compound, symmetry, system, functional, electron work function [eV]
Sn₂Cu₃Sb(10-10) slab, "P6₃/mmc, No. 194", -, r2SCAN+rVV10, 4.56
CaCoO3, Pnma, (100) surface, r2SCAN, 5.94
ZnFe(110) slab, "P4/mmm, No. 123", -, r2SCAN, 4.37
TiBi4, P4/mcc, (110) surface, r2SCAN+rVV10, 4.33
Re₂Ta₃B₂(010) slab, "Cmmm, No. 65", -, r2SCAN, 5.02
Zr₂YN₃(01-13) slab, "P-3m1, No. 164", -, r2SCAN, 2.43
CsAu2Cd2, I4/mmm, (114) surface, r2SCAN+rVV10, 2.87
Hf₅BN₄(310) slab, "I4/m, No. 87", -, r2SCAN, 2.64
WBeN₂(10-10) slab, "P6₃mc, No. 186", -, r2SCAN, 4.14
Ta4CN, C2/m, (100) surface, r2SCAN, 4.94
rock-salt yttrium monotelluride(100) slab, "Fm-3m, No. 225", -, r2SCAN, 3.21
Tc₂MoGe(001) slab, "P4₂/mmc, No. 131", -, r2SCAN, 4.36
MgHf2N3, Immm, (001) surface, r2SCAN, 1.86
SnPdMg(101) slab, "Pnma, No. 62", -, r2SCAN, 3.78
Ga₂Cu₂Co(103) slab, "I4/mmm, No. 139", -, r2SCAN, 4.51
Ca6LaPt3, P63mc, (10-10) surface, r2SCAN, 2.80
Pb₃Tm₅Ge(11-22) slab, "P6₃/mcm, No. 193", -, PBEsol, 3.75
CsAu2, Pmma, (010) surface, r2SCAN+rVV10, 2.87
SnFe₉(210) slab, "P4/m, No. 83", -, r2SCAN, 4.39
AcSn3, Pm-3m, (221) surface, LDA, 3.70
Ac2MgIn, Fm-3m, (111) surface, PBEsol, 3.09
ZnPtSc(130) slab, "Cmcm, No. 63", -, r2SCAN, 3.81
Zn₃Ni₃Ge₄(111) slab, "Im-3m, No. 229", spin polarization neglected, r2SCAN, 4.55
Ni₅PrP₂(100) slab, "Immm, No. 71", spin polarization neglected, r2SCAN, 3.97